Simulation summary

We ran PET-OMat-S (machine-learned potential) on a SnGe4Si(0 1 0) slab (Imm2, no. 44) (H-terminated 8.2 Å slab) and found that its excess energy per unit surface area vs. the bulk and free H2 molecules is 0.238 J m-2.
When the (110) surface of 3C-SiC (F-43m) (6.2 Å film, hydrogen-capped) is calculated with PET-MAD-S 1.6+D3(BJ) (machine-learned potential), the excess energy per unit surface area vs. the bulk and free H2 molecules is 0.264 J m-2.
When a diamond cubic silicon(1 1 0) slab (H-terminated 3.8 Å slab) is calculated with PET-MAD-S 1.6 (machine-learned potential), the excess energy per unit surface area vs. the bulk and free H2 molecules is 0.232 J m-2.
We ran SevenNet-0 (machine-learned potential) on the (10-10) surface of SiGe (P63mc) (10.2 Å film, hydrogen-capped) and found that its excess energy per unit surface area vs. the bulk and free H2 molecules is 0.045 J m-2.
We ran PET-OMat-S (machine-learned potential) on an ordered Si0.5Sn0.5(1 0 0) slab (Imm2, no. 44) (H-terminated 8.4 Å slab) and found that its excess energy per unit surface area vs. the bulk and free H2 molecules is 0.123 J m-2.
When the (100) surface of Si3GeSn2 (Imm2) (6.2 Å film, hydrogen-capped) is calculated with PBE, the excess energy per unit surface area vs. the bulk and free H2 molecules is 0.209 J m-2.
When the (111) surface of diamond-cubic Ge (Fd-3m) (16.6 Å film, hydrogen-capped) is calculated with r2SCAN (remark: doubtful: it includes the strain energy of another functional's geometry), the excess energy per unit surface area vs. the bulk and free H2 molecules is 0.282 J m-2.
We ran SevenNet-0 (machine-learned potential) on a zincblende tin carbide(1 1 0) slab (F-43m, no. 216) (H-terminated 7.2 Å slab) and found that its excess energy per unit surface area vs. the bulk and free H2 molecules is -0.105 J m-2.
We ran PBEsol on an ordered Sn0.25Si0.25Ge0.5(1 0 0) slab (Pmn21, no. 31) (H-terminated 8.2 Å slab) and found that its excess energy per unit surface area vs. the bulk and free H2 molecules is 0.292 J m-2.
We ran PBEsol on the (100) surface of Ge3Si (P-4m2) (9.9 Å film, hydrogen-capped) and found that its excess energy per unit surface area vs. the bulk and free H2 molecules is 0.316 J m-2.
We ran PBEsol on the (1 1 1) face of diamond (carbon) (H-terminated 6.2 Å slab) and found that its excess energy per unit surface area vs. the bulk and free H2 molecules is -0.919 J m-2.
We ran r2SCAN on the (11-20) face of SnSi5 (tin silicide) (P3m1, no. 156) (H-terminated 6.0 Å slab) and found that its excess energy per unit surface area vs. the bulk and free H2 molecules is 0.089 J m-2.
We ran LDA on an ordered Sn0.25Si0.75(1 0 0) slab (P2/m, no. 10) (H-terminated 5.7 Å slab) (remark: doubtful: it includes the strain energy of another functional's geometry) and found that its excess energy per unit surface area vs. the bulk and free H2 molecules is 0.120 J m-2.
We ran PET-OMat-S (machine-learned potential) on a Ge2Si(1 0 0) slab (C2/m, no. 12) (H-terminated 17.8 Å slab) and found that its excess energy per unit surface area vs. the bulk and free H2 molecules is 0.180 J m-2.
When a diamond cubic tin(1 1 0) slab (H-terminated 11.6 Å slab) is calculated with SevenNet-0 (machine-learned potential), the excess energy per unit surface area vs. the bulk and free H2 molecules is 0.355 J m-2.
We ran PET-OMat-S (machine-learned potential) on an ordered Sn0.25Ge0.75(1 0 0) slab (Pmn21, no. 31) (H-terminated 6.3 Å slab) and found that its excess energy per unit surface area vs. the bulk and free H2 molecules is 0.282 J m-2.
We ran PET-OMat-S (machine-learned potential) on a zincblende Sn0.5Ge0.5(1 1 0) slab (H-terminated 10.8 Å slab) and found that its excess energy per unit surface area vs. the bulk and free H2 molecules is 0.344 J m-2.
When a Si5C(1 0 0) slab (I-4m2, no. 119) (H-terminated 3.6 Å slab) is calculated with r2SCAN+rVV10, the excess energy per unit surface area vs. the bulk and free H2 molecules is -0.088 J m-2.
We ran PET-OMAD-S (machine-learned potential) on a Sn2SiGe3(11-20) slab (P3m1, no. 156) (H-terminated 4.2 Å slab) and found that its excess energy per unit surface area vs. the bulk and free H2 molecules is 0.294 J m-2.
We ran PBEsol on an ordered Ge0.8Si0.2(1 0 0) slab (C2/m, no. 12) (H-terminated 17.2 Å slab) and found that its excess energy per unit surface area vs. the bulk and free H2 molecules is 0.439 J m-2.
We ran LDA on the (010) surface of SnGeSi4 (Imm2) (8.0 Å film, hydrogen-capped) (remark: doubtful: it includes the strain energy of another functional's geometry) and found that its excess energy per unit surface area vs. the bulk and free H2 molecules is 0.036 J m-2.
We ran PET-OMAD-S (machine-learned potential) on an ordered Sn0.5Ge0.25Si0.25(11-20) slab (R3m, no. 160) (H-terminated 8.7 Å slab) and found that its excess energy per unit surface area vs. the bulk and free H2 molecules is 0.355 J m-2.
We ran PBEsol on the (1 0 1) face of SnSi2 (tin silicide) (I41/amd, no. 141) (H-terminated 4.0 Å slab) and found that its excess energy per unit surface area vs. the bulk and free H2 molecules is 0.222 J m-2.
We ran r2SCAN on a Si3Ge2Sn(11-20) slab (P3m1, no. 156) (H-terminated 8.1 Å slab) (remark: doubtful: it includes the strain energy of another functional's geometry) and found that its excess energy per unit surface area vs. the bulk and free H2 molecules is 0.168 J m-2.
We ran PBEsol on a SnGeSi(1 0 0) slab (C2/m, no. 12) (H-terminated 6.2 Å slab) and found that its excess energy per unit surface area vs. the bulk and free H2 molecules is 0.435 J m-2.